DFT results

Within HSE06, V_O near the a-Al2O3/a-InGa3Zn2O8 interface (2.6 Å into the amorphous InGa3Zn2O8 from interface 1, total charge +1, reaction: H in the O vacancy → the vacancy + H on a nearby anion) (remark: one path at one site in one model; not checked against measurements) is found to have a forward activation energy of 0.93 eV.
The reaction O-H* + SiMe3Cl → O-SiMe3* + HCl (first ligand exchange) on SiO2(101) surface (α-cristobalite) bearing 4.9 OH/nm² as single silanols (1.63 nm² cell) was studied in transition-state theory on RPBE//r2SCAN+rVV10 (remark: r2SCAN+rVV10 missed its lab check on barriers), where its log10 r (r in s⁻¹ per free site), from the gas phase at 1 Torr and 100 °C equals -19.3, its log10 r (r in s⁻¹ per free site), from the gas phase at 1 Torr and 200 °C equals -15.2, its log10 r (r in s⁻¹ per free site), from the gas phase at 1 Torr and 300 °C equals -12.5 and its log10 r (r in s⁻¹ per free site), from the gas phase at 1 Torr and 400 °C equals -10.6.
Within r2SCAN + dilute-defect thermodynamics, a Si monovacancy (V_{Si}) in ZrSi2 (Cmcm, No. 63) (site of multiplicity 4 and symmetry m2m, lowest such form found) (remark: this method missed its lab check on diffusion in compounds) is found to have an E_f^eff (300 °C, stoichiometric) of 1.10 eV, an E_f^eff (300 °C, 0.2 at.% excess Si) of 1.65 eV and an E_f^eff (300 °C, 0.2 at.% excess Zr) of 0.00 eV.
Within HSE06 on r2SCAN geometries, a Ga atom (bonded to 4 O; 3.84 Å from the defect) at interstitial H (charge -1; as a hydroxyl; nearest metals Ga at 2.3 Å, Zn at 2.6 Å, Ga at 2.7 Å, Zn at 2.9 Å and Zn at 3.3 Å) in amorphous In-Ga-Zn-O (In:Ga:Zn = 1:3:2) (remark: such values missed their lab check; a learned potential made the glass; metals trap two of the electrons, and in HSE06 such forms are almost never as stable as charge +1) is found to have a ⁷¹Ga C_Q of 10.1 MHz.
A Zn atom (bonded to 5 O at 1.99 to 2.43 Å) in amorphous In-Ga-Zn-O (In:Ga:Zn = 2:2:1) (defect-free, quenched sample 6) was studied in r²SCAN (remark: such values missed their lab check; a learned potential made the glass), where its nuclear quadrupole coupling constant C_Q of ⁶⁷Zn equals -21.8 MHz and its quadrupolar asymmetry equals 0.53.
The reaction Si-CH3 + HCl → Si-Cl + CH4 of one molecule with one Si-CH3 bond in organosilicate glass (SiCOH) with CH3/Si = 2/3 (Si27C18O45H54 model) (at one 1.84 Å bond picked as typical, with the attacked Si bonded to 3 O and 1 C, and the leaving C to 3 H and 1 Si at angles of 111°, 111° and 111° to the bond) was studied in PBE0-D3(BJ) on r2SCAN+rVV10 geometries (remark: not checked against measurements; the glass is a bond-switching model), where its E(pre-reaction complex) − E(empty glass) − E(free molecule) equals -0.21 eV.
a vacuum-separated ZrO2 (110) slab containing 6 cation planes and constructed from the tetragonal structure (space group P42/nmc) (indexed on a 3.6 × 3.6 × 5.2 Å cell, with 1 NH3 taken up on each face per 26 Å² cell) was studied in one-shot HSE06 on r2SCAN+rVV10 orbitals and geometries (remark: not checked against measurements), where its parent-crystal ΔE vs. bulk monoclinic (P21/c) equals 96.6 meV per cation.
LaCl2⁻ formation through loss of neutral SH in DEA to gaseous LaCl2(SH) was studied in ωB97M-V//ωB97X-D3(BJ) (remark: not checked against measurements), where its thermochemical threshold at 0 K equals 2.77 eV.
the B–Xe pair (neutral atoms, isolated) (lowest electronic state found, spin-unrestricted) was studied in scalar-relativistic PBE0 (remark: unlike r2SCAN's), where its net number of unpaired electrons at 1.6 Å equals 1.
Within r²SCAN, Pca2₁ ZrO2 with Y on 6.25% and Ta on 6.25% of the cation sites ((001) film at -2% biaxial strain, one quasi-random Zr28Y2Ta2O64 cell, uniform polarization reversal with the polar and spacer layers swapping roles) (remark: not checked against measurements) is found to have a ferroelectric switching energy barrier of 39.1 meV per formula unit, an energy of the switched state referenced to the as-built state, dopants staying on the same sites of -2.0 meV per formula unit and a half the switched polarization along c of 58.3 μC cm⁻².
the gas-phase dissociation SiEtCl → SiEt + Cl was studied in ωB97M-V//ωB97X-D3(BJ) (remark: not checked against measurements), where its bond dissociation energy at 0 K equals 4.64 eV.
Substitutional C on the N site at the coherent (111) twin boundary with the mirror plane on the cation layer in TiN (Fm-3m, No. 225) was studied in RPBE on r2SCAN geometries (remark: not checked against measurements; the reference site may not be converged), where its ΔE_seg (site adjacent to the fault plane, nearest position, negative = segregation favored) equals 0.078 eV and its segregation energy at the lowest-energy site near the fault (negative = bound) equals -0.017 eV.
LuMo6S8 (R-3) (r2SCAN structure) was studied in r2SCAN + SOC + Boltzmann transport with a constant mean free path (remark: the same calculation in r2SCAN missed its lab check; so anisotropic that a polycrystal's value can lie far from the mean), where its single-band carrier concentration at 295 K from the absolute value of the mean RH equals 0.388 ×10²² cm⁻³ and its μH/λ at 295 K (mean free path λ in nm) equals 3.36 cm² V⁻¹ s⁻¹.
Within optB88-vdW//rev-vdW-DF2, AlH(CH3)Br adsorbed on Al-terminated γ-TiAl(110) (remark: the same calculation in rev-vdW-DF2 missed its lab check on binding energies; some starts fell apart, so it may be short-lived) is found to have an adsorption free energy in the harmonic approximation at 200 °C and 10 Pa of -0.45 eV, an adsorption free energy in the harmonic approximation at 300 °C and 10 Pa of -0.18 eV and an adsorption free energy in the harmonic approximation at 400 °C and 10 Pa of 0.09 eV.
A surface Co atom (bonded to 7 Si, and to C of the adsorbate; 0.5 Å below the adsorbate-free surface's top heavy atom) beside intact adsorbed acetylacetone (enol) on uncovered (111) face of CoSi2 with a terminal silicon–cobalt–silicon trilayer (coverage 0.91 per nm²) was studied in RPBE ΔSCF on r2SCAN+rVV10 geometries (remark: its lab check passed, but had no case like this; its calibration, in a metal, may not carry over), where its cobalt 2p3/2 electron binding energy below the Fermi level after calibration against a single experimental peak equals 778.59 eV.
Mn on W's site beside a vacancy of S in free-standing monolayer 2H-WS2 was studied in HSE06 (remark: a hybrid suits the metal reservoir poorly; a lower bound, as the guest's own compounds aren't counted; not checked against measurements), where its E^f[D^0] at the W-rich limit, with α-Mn as the Mn reservoir equals 3.29 eV and its E^f[D^0] at the S-rich limit, with α-Mn as the Mn reservoir equals 1.92 eV.
Within r2SCAN+rVV10, C (P63/mmc, No. 194) (graphitic structure, in tension along [2-1-10], other stresses relaxed) is found to have an interatomic distance for the most elongated C–C neighbor pair under 22.5% tensile strain of 1.661 Å, an interatomic distance for the most elongated C–C neighbor pair under 25% tensile strain of 1.692 Å, an interatomic distance for the most elongated C–C neighbor pair under 27.5% tensile strain of 1.723 Å, an interatomic distance for the most elongated C–C neighbor pair under 30% tensile strain of 1.751 Å, an interatomic distance for the most elongated C–C neighbor pair under 32.5% tensile strain of 1.781 Å and an interatomic distance for the most elongated C–C neighbor pair under 35% tensile strain of 1.809 Å.
Within PBEsol on HSE06 geometries, a vacancy of Ge in rutile GeO2 (P42/mnm) (charge -3, spin 1/2, about C1 symmetry, nucleus: Ge with 6 O at 1.74 to 1.97 Å, 1.91 Å from the atom with the most spin) (remark: the isotropic part lacks core polarization) is found to have an isotropic ⁷³Ge hyperfine constant of 11.3 MHz and a ⁷³Ge axial hyperfine parameter b (defined by A∥ = a + 2b) of 0.21 MHz.
Within r²SCAN, the Σ13 (510)[001] symmetric tilt grain boundary in diamond-cubic Ge (remark: from thin grains and few k-points, so it can be tenths of an eV off; may depend on the cell's size) is found to have a highest occupied level minus bulk valence band maximum of -0.26 eV and a lowest unoccupied level relative to the bulk conduction band minimum of -0.15 eV.
A Ga atom (neighbours O at 1.88, 1.89, 1.89 and 1.89 Å; nearest metal Ga at 2.99 Å; 1.97 Å from the defect) at an O vacancy (charge +1; the missing O was bonded to 3 Ga; nearest metals Ga at 1.8 Å, Ga at 2.0 Å, Ga at 2.3 Å, Ga at 3.2 Å and Ga at 3.7 Å) in amorphous Ga-Zn oxide (Ga:Zn = 5:1) was studied in LAK on r2SCAN geometries (remark: not checked against measurements; a learned potential made the glass; the isotropic part lacks core polarization; this form is never the stable one in HSE06), where its A_iso(⁶⁹Ga) equals 227 MHz, its principal ⁶⁹Ga hyperfine coupling constant of smallest magnitude equals 214 MHz, its principal value of A(⁶⁹Ga) with the second-largest magnitude equals 215 MHz and its largest-magnitude principal value of the ⁶⁹Ga hyperfine tensor equals 252 MHz.
Within LDA on r2SCAN geometries, the (111) lamella of four hexagonal-stacked layers in AlAs (F-43m, No. 216) (both faces together) (remark: not checked against measurements) is found to have a planar fault energy of 43.3 mJ/m².
Within LAK on r2SCAN geometries, an O atom (bonded to 1 In, 2 Ga and 1 Zn; 2.86 Å from the defect) at interstitial H (charge -1; as H on metal; nearest metals Ga at 1.6 Å, Ga at 3.3 Å, Zn at 3.5 Å, Zn at 3.5 Å and Ga at 3.6 Å) in InGaZnO4 (amorphous, low density, 4.75 g/cm³) (remark: such values missed their lab check; a learned potential made the glass; usually not the lowest form at this charge; includes a lasting rearrangement of the glass) is found to have a C_Q(¹⁷O) of 2.21 MHz.
Within ωB97M-V//ωB97X-D3(BJ), the electron-impact fragmentation of RuO2H2 gas into a rearranged Ru(O)H2⁺ cation and the atomic anion O⁻ (remark: not checked against measurements; unsure, as CCSD(T) disagrees) is found to have a thermochemical threshold at 0 K of 11.46 eV.
the aqueous [V(OH)(H2O)5]²⁺ ion (octahedral, triplet) was studied in B3LYP-D4/C-PCM with no outer waters, where its V–OH distance equals 1.817 Å, its shortest bond distance between vanadium and an aqua ligand equals 2.046 Å and its longest V–water bond distance equals 2.164 Å.
c-[C(CH(CH2)(CH3))CHCC(CH3)(O)CHCH] adsorbed on Ru(10-15) was studied in r2SCAN+rVV10//rev-vdW-DF2 (remark: the same calculation in rev-vdW-DF2 missed its lab check), where its formation energy relative to CH4(g), H2O(g) and H2(g) equals 7.91 eV.
Within RPBE, the Σ29 (730)[001] symmetric tilt grain boundary in bcc Nb (remark: the same calculation in r2SCAN missed its lab check; may depend on the cell's size) is found to have an interfacial energy of the grain boundary of 1.218 J m⁻².
An As atom occupying a N lattice site (As_{N}) in wurtzite AlN (P63mc, No. 186) (with the pure elements as reservoirs) was studied in rev-vdW-DF2 with HSE06 band edges (remark: not checked against measurements), where its midgap formation energy equals 5.76 eV and its preferred defect charge q with the electron chemical potential at mid-gap equals 0.00 e.
An O atom (bonded to 1 In and 3 Zn at 1.95 to 2.11 Å) in amorphous In-Ga-Zn-O (In:Ga:Zn = 1:1:2) (defect-free, quenched sample 4) was studied in HSE06 on r2SCAN geometries (remark: such values missed their lab check; a learned potential made the glass), where its C_Q(¹⁷O) equals -2.84 MHz.
substitutional Mo at the Si site 0.3 Å below the Ni/Si-terminated NiSi(111) surface (axes b < a < c, Mo relaxes off the site) was studied in r2SCAN+rVV10 on rescaled rev-vdW-DF2 geometries (remark: the same calculation in rev-vdW-DF2 missed its lab check on pure metals), where its Mo_Si defect formation energy with chemical potentials from solid Mo and solid Si equals 2.13 eV and its segregation energy ΔE_seg referenced to a like site 4.9 Å beneath the surface (negative values favour this site) equals -0.66 eV.
Zr5Ir3 (P63/mcm, No. 193) (r2SCAN structure) was studied in r2SCAN + SOC + Boltzmann transport with a constant mean free path (remark: the same calculation in r2SCAN missed its lab check; so anisotropic that a polycrystal's value can lie far from the mean), where its initial slope dρ_H/dB of the ordinary Hall resistivity for B ∥ a at 295 K (negative if electron-like) equals 0.444 ×10⁻¹⁰ m³/C, its ordinary part of the weak-field Hall coefficient at 295 K for H//c (RH < 0 if electron-like) equals -23.3 ×10⁻¹⁰ m³/C and its direction-averaged initial slope dρ_H/dB of the ordinary Hall resistivity at 295 K (negative if electron-like) equals -7.48 ×10⁻¹⁰ m³/C.
Within ωB97M-V/SMD//B3LYP-D4, the aqueous cleavage of the Si-N bond of Si(NH2)2F-NHSiH3 (a cluster model of silicon nitride) by H2O2 (keeping its O-O bond) (3 further explicit waters, etchant at 1 mol/L, associative path) (remark: this method missed its lab check; a structure keeps a stray imaginary mode) is found to have an electronic energy of the hydrogen-transfer transition state (TS2) referenced to the infinitely separated reactants of -16.5 kJ mol⁻¹.
The reaction O-H* + SiMe2(NMe2)2 → O-SiMe2(NMe2)* + HNMe2 (SiMe2(NMe2)2 = bis(dimethylamino)dimethylsilane) on OH-terminated amorphous Ta2O5 (4.7 OH nm⁻²) (1.27 nm² cell) was studied in r2SCAN+rVV10 (remark: not checked against measurements; one patch of a glass that a learned potential made; the slab has a lower form), where its reaction energy from the separated reactants to the adsorbed products equals -2.01 eV, its overall reaction energy, separated reactants to separated products equals -1.26 eV, its reaction energy from the separated reactants to the separated products, with the surface annealed equals -1.68 eV and its desorption energy of the gaseous by-product equals 0.75 eV.